crystal & symmetry & system & functional & highest power factor over relaxation time (300 K) [×10¹⁰ W/(m K² s)] & highest power factor over relaxation time (600 K) [×10¹⁰ W/(m K² s)] & highest power factor over relaxation time (900 K) [×10¹⁰ W/(m K² s)] \\
\hline
Ba$_3$SrS$_4$ & #65 & hole carriers & r²SCAN+SOC & 27 & 64 & 84 \\
Cu$_2$MoO$_4$ & #227 & electron transport & HSE06+SOC & 25 & 49 & 53 \\
BeGeAsP & #24 & hole carriers & HSE06+SOC & 9.3 & 33 & 64 \\
Ag$_2$HgSiTeSe$_3$ & #8 & hole carriers & HSE06+SOC & 17 & 32 & 44 \\